Calculated properties

Q: What does DFT (r2SCAN) give for sodium rhodium oxide (NaRh2O4) (space group Fd-3m)?
A: The mass density is 5.77 g/cm^3, the decomposition energy (negative if stable) is 56 meV/atom, the crystal binding energy relative to isolated atoms is 4.48 eV per atom and the D(EF) is 0.67 per eV per atom.

Q: What does r2SCAN+rVV10 give for cesium vanadium oxide (CsVO3) (space group Pbcm)?
A: The mass density is 4.13 g/cm^3, the decomposition energy (negative if stable) is -22 meV/atom and the crystal binding energy relative to isolated atoms is 5.44 eV per atom.

Q: What does DFT (PBE) give for NaOCN (space group P213)?
A: The mass density is 1.46 g/cm^3 and the crystal binding energy relative to isolated atoms is 5.23 eV per atom.

Task: estimate the DFT (r2SCAN) result for Sc2FeGa (space group Fm-3m).
Answer: mass density 4.96 g/cm^3, decomposition energy (negative if stable) 145 meV/atom, crystal binding energy relative to isolated atoms 4.21 eV per atom and D(EF) 0.61 per eV per atom

Task: estimate the r2SCAN+U result for MgNi2(BO3)2 (space group Pnnm).
Answer: mass density 4.28 g/cm^3 and decomposition energy (negative if stable) 18 meV/atom

Q: What does r2SCAN+rVV10 give for NiPCl8 (space group F-43m)?
A: The mass density is 2.29 g/cm^3, the decomposition energy (negative if stable) is 64 meV/atom and the crystal binding energy relative to isolated atoms is 2.69 eV per atom.

Q: What does DFT (r2SCAN) give for K2RuSbO6 (space group R-3)?
A: The mass density is 4.40 g/cm^3, the decomposition energy (negative if stable) is 9 meV/atom and the crystal binding energy relative to isolated atoms is 4.33 eV per atom.

Q: What does r2SCAN+rVV10 give for KBaBr3 (space group R-3)?
A: The mass density is 3.35 g/cm^3, the decomposition energy (negative if stable) is 85 meV/atom and the crystal binding energy relative to isolated atoms is 3.76 eV per atom.

Q: What does DFT (r2SCAN) give for GdU2O6F (space group Aem2)?
A: The mass density is 10.08 g/cm^3, the decomposition energy (negative if stable) is 59 meV/atom and the crystal binding energy relative to isolated atoms is 6.96 eV per atom.

Q: What does DFT (r2SCAN) give for lithium rhodium iridium boride (Li7Rh5Ir2B4) (space group Cmmm)?
A: The mass density is 7.41 g/cm^3, the decomposition energy (negative if stable) is 37 meV/atom, the crystal binding energy relative to isolated atoms is 4.73 eV per atom and the D(EF) is 0.26 per eV per atom.

Q: What does DFT (r2SCAN) give for Zr7Zn2Te2 (space group C2/m)?
A: The mass density is 7.24 g/cm^3, the decomposition energy (negative if stable) is 17 meV/atom, the crystal binding energy relative to isolated atoms is 4.81 eV per atom and the D(EF) is 0.78 per eV per atom.

Task: estimate the DFT (PBE) result for sodium lanthanum gold silicide (NaLaAu2Si2) (space group P-3m1).
Answer: mass density 7.57 g/cm^3, decomposition energy (negative if stable) 70 meV/atom, crystal binding energy relative to isolated atoms 3.92 eV per atom and D(EF) 0.61 per eV per atom

Q: What does DFT (r2SCAN) give for CaEu4Br4F6 (space group P-3m1)?
A: The mass density is 5.12 g/cm^3, the decomposition energy (negative if stable) is 116 meV/atom and the crystal binding energy relative to isolated atoms is 4.79 eV per atom.

Q: What does DFT (r2SCAN) give for calcium iron oxide (CaFeO3) (space group R-3c)?
A: The mass density is 4.54 g/cm^3, the crystal binding energy relative to isolated atoms is 5.32 eV per atom and the D(EF) is 0.183 per eV per atom.

Task: estimate the DFT (PBE) result for potassium manganese oxide (KMnO4) (space group I-42m).
Answer: mass density 2.27 g/cm^3 and crystal binding energy relative to isolated atoms 4.43 eV per atom
In experiments on KMnO4 (Pnma), the cohesive energy is 3.8068 eV per atom (enthalpy of atomisation at 298 K). In experiments on KMnO4 (orthorhombic, Pnma), the density is 2.7 g/cm³ (298 K).

Q: What does DFT (r2SCAN) give for Ti6SnBSb (space group P-6) (spin-restricted)?
A: The mass density is 5.95 g/cm^3, the crystal binding energy relative to isolated atoms is 4.99 eV per atom and the D(EF) is 0.504 per eV per atom.

Q: What does DFT (r2SCAN) give for manganese cobalt phosphide (MnCoP) (space group F-43m)?
A: The mass density is 6.27 g/cm^3, the decomposition energy (negative if stable) is 255 meV/atom, the crystal binding energy relative to isolated atoms is 4.17 eV per atom and the D(EF) is 0.51 per eV per atom.

Q: What does DFT (r2SCAN) give for PbCu2O2(OH)2 (space group Cc)?
A: The mass density is 6.20 g/cm^3 and the crystal binding energy relative to isolated atoms is 3.82 eV per atom.

Q: What does r2SCAN+rVV10 give for Y2NCl3 (space group Ibam)?
A: The mass density is 3.87 g/cm^3, the decomposition energy (negative if stable) is 18 meV/atom and the crystal binding energy relative to isolated atoms is 5.42 eV per atom.

Task: estimate the DFT (r2SCAN) result for copper cobalt oxide (Cu6CoO8) (space group Fm-3m).
Answer: mass density 5.20 g/cm^3, decomposition energy (negative if stable) 72 meV/atom, crystal binding energy relative to isolated atoms 4.15 eV per atom and D(EF) 0.36 per eV per atom

Task: estimate the DFT (PBE) result for barium osmium iridium phosphide (BaOsIr5P2) (space group P4/mmm).
Answer: mass density 14.24 g/cm^3, decomposition energy (negative if stable) 22 meV/atom, crystal binding energy relative to isolated atoms 6.45 eV per atom and D(EF) 0.51 per eV per atom

Q: What does DFT (r2SCAN) give for Al3BC (space group P63/mmc)?
A: The mass density is 2.85 g/cm^3, the decomposition energy (negative if stable) is 7 meV/atom and the crystal binding energy relative to isolated atoms is 5.11 eV per atom.

Task: estimate the DFT (r2SCAN) result for CrSbO4 (space group I41md).
Answer: mass density 6.09 g/cm^3 and crystal binding energy relative to isolated atoms 4.85 eV per atom

Task: estimate the r2SCAN+U result for magnesium nickel oxide (Mg3NiO4) (space group Pm-3m).
Answer: mass density 4.38 g/cm^3 and decomposition energy (negative if stable) -5 meV/atom

Task: estimate the DFT (PBE) result for Li2SiF6 (space group P42/mnm).
Answer: mass density 2.85 g/cm^3, decomposition energy (negative if stable) 7 meV/atom and crystal binding energy relative to isolated atoms 4.75 eV per atom
In the lab, Li2SiF6 (hexagonal, P321) shows a density of 2.8 g/cm³.

Task: estimate the DFT (r2SCAN) result for tantalum platinum phosphide (Ta4PtP) (space group P4/mcc).
Answer: mass density 15.96 g/cm^3, decomposition energy (negative if stable) 103 meV/atom, crystal binding energy relative to isolated atoms 7.39 eV per atom and D(EF) 0.81 per eV per atom

Task: estimate the DFT (r2SCAN) result for zirconium boride (Zr3B4) (space group Immm).
Answer: mass density 6.20 g/cm^3, decomposition energy (negative if stable) 38 meV/atom, crystal binding energy relative to isolated atoms 6.85 eV per atom and D(EF) 0.41 per eV per atom

Task: estimate the DFT (r2SCAN) result for Ba7O2(O2)5 (space group I4/mmm).
Answer: mass density 5.69 g/cm^3, decomposition energy (negative if stable) 11 meV/atom and crystal binding energy relative to isolated atoms 4.76 eV per atom

Task: estimate the DFT (r2SCAN) result for Cr2S2Br (space group Pnma).
Answer: mass density 4.10 g/cm^3, crystal binding energy relative to isolated atoms 3.80 eV per atom and D(EF) 0.104 per eV per atom

Task: estimate the DFT (r2SCAN) result for Ta2NiB2H (space group P4/mbm).
Answer: mass density 12.91 g/cm^3, decomposition energy (negative if stable) 62 meV/atom, crystal binding energy relative to isolated atoms 6.43 eV per atom and D(EF) 0.28 per eV per atom

Q: What does DFT (PBE) give for hexagonal Laves phase VBe2?
A: The mass density is 3.94 g/cm^3, the decomposition energy (negative if stable) is -52 meV/atom, the crystal binding energy relative to isolated atoms is 4.50 eV per atom and the D(EF) is 0.58 per eV per atom.
Experimentally, VBe2 (P63/mmc) has a density of 3.834 g/cm³ (X-ray density).

Q: What does r2SCAN+rVV10 give for magnesium oxide (MgO2) (space group I4/mcm)?
A: The mass density is 3.65 g/cm^3, the decomposition energy (negative if stable) is 321 meV/atom and the crystal binding energy relative to isolated atoms is 4.22 eV per atom.
Experiment gives MgO2 (Pa-3) a density of 3.3 g/cm³ and a cohesive energy of 303.6 kcal/mol (single crystal, atomization enthalpy at 298.15 K).